Computed values

Calculations on interstitial O in amorphous In-Ga oxide (In:Ga = 1:1) (at a site where it rests at charge 0 as a peroxide ion, with O bonded to Ga at 1.90 Å, In at 2.18 Å, In at 2.53 Å, and O bonded to In at 2.13 Å, In at 2.43 Å) with HSE06 (remark: a learned potential made the glass; not checked against measurements, and a related check on crystals missed; the RPA puts such levels lower in energy; one site in one model) yield a transition level below conduction band (0/-2) of 0.95 eV.
With r²SCAN, we obtain for a +2 charged peroxide defect (self-trapped holes) in amorphous InGaZnO4 (average taken over sites lying at the VB edge E_V) (remark: a learned potential made the glass; not checked against measurements, and a related check on crystals missed) a transition level below conduction band (+2/0) of 1.50 eV and a transition level above valence band (+2/0) of -0.13 eV.
With DD-PBE0, we obtain for F on O's site in amorphous In-Ga oxide (In:Ga = 3:1) (at an O site originally bonded to Ga at 1.89 Å, Ga at 1.98 Å, In at 2.15 Å, In at 2.45 Å) (remark: a learned potential made the glass; not checked against measurements; one site in one model) a transition level below conduction band (+1/-1) of -1.28 eV.
Calculations on an O vacancy in amorphous In-Ga-Zn oxide (In:Ga:Zn = 3:1:2) (168-atom sample no. 4) with DD-PBE0 (remark: a learned potential made the glass; not checked against measurements; corrected for the glass's own relaxation) yield a transition level below conduction band (+2/0, between each charge's most stable site) of 0.06 eV.
Calculations on N-doped amorphous In-Zn-O (one N_O, In:Zn = 1:1) (at an O site with original bond lengths of 1.87 and 1.95 Å (Zn–O) and 2.03 Å (In–O)) with DD-PBE0 (remark: a learned potential made the glass; not checked against measurements, and a related check on crystals missed; one site in one model) yield a transition level below conduction band (+1/-1) of 0.70 eV and a transition level above valence band (+1/-1) of 2.03 eV.
With HSE06 (relaxed in HSE06), we obtain for an interstitial O2 molecule in amorphous Ga-Zn oxide (Ga:Zn = 2:1) (at a site beside a void where it rests at charge 0 as a triplet O2 molecule, with O bonded to no metal, and O bonded to no metal) (remark: a learned potential made the glass; not checked against measurements, and a related check on crystals missed; one site in one model) a transition level below conduction band (0/-2) of 0.68 eV, a transition level below conduction band (0/-1) of 0.88 eV and a transition level below conduction band (-1/-2) of 0.48 eV.
With r²SCAN, we obtain for Cl on O's site in amorphous In-Ga-Zn oxide (In:Ga:Zn = 5:1:3) (at an O site originally bonded to Ga at 1.88 Å, In at 2.16 Å, In at 2.18 Å, In at 2.23 Å) (remark: a learned potential made the glass; not checked against measurements; one site in one model; in a larger cell the conduction band may take its electrons) a transition level below conduction band (+1/-1) of -1.15 eV.
Calculations on interstitial O in amorphous In-Zn oxide (In:Zn = 1:2) (at a site where it rests at charge 0 as a peroxide ion, with O bonded to Zn at 2.04 Å, Zn at 2.05 Å, Zn at 2.11 Å, and O bonded to Zn at 2.01 Å, Zn at 2.02 Å) with r²SCAN (remark: a learned potential made the glass; not checked against measurements, and a related check on crystals missed; a single hole may be bound too weakly; one site in one model; in a larger cell the conduction band may take its electrons) yield a transition level below conduction band (-1/-2) of 0.27 eV and a transition level above valence band (-1/-2) of 0.63 eV.
With DD-PBE0, we obtain for oxygen vacancy (V_O) in amorphous indium gallium zinc oxide with In:Ga:Zn = 1:2:1 (mean across samples) (remark: a learned potential made the glass; not checked against measurements) a transition level below conduction band (+2/0, between each charge's most stable site) of 0.36 eV.
With HSE06, we obtain for oxygen vacancy (V_O) in amorphous indium gallium zinc oxide with In:Ga:Zn = 3:2:1 (174-atom cell, configuration 8) (remark: a learned potential made the glass; not checked against measurements; the RPA puts such levels lower in energy) a transition level below conduction band (+2/0, between each charge's most stable site) of 0.01 eV.
Calculations on H_i in a-In-Ga-Zn-O (In:Ga:Zn = 1:3:2) (168-atom cell, configuration 1) with HISS (remark: a learned potential made the glass; not checked against measurements) yield a transition level below conduction band (+1/-1, between each charge's most stable site, counting only the hydride at -1) of -0.17 eV and a transition level below conduction band (+1/-1, between each charge's most stable site) of -0.04 eV.
With HISS, we obtain for N on O's site in amorphous In-Ga-Zn oxide (In:Ga:Zn = 2:1:1) (at an O site originally bonded to Ga at 1.79 Å, Zn at 1.93 Å, In at 2.08 Å) (remark: a learned potential made the glass; not checked against measurements, and a related check on crystals missed; a single hole may be bound too weakly; one site in one model) a transition level below conduction band (+1/0) of 1.18 eV, a transition level below conduction band (0/-1) of 0.14 eV, a transition level above valence band (+1/0) of 2.07 eV and a transition level above valence band (0/-1) of 3.11 eV.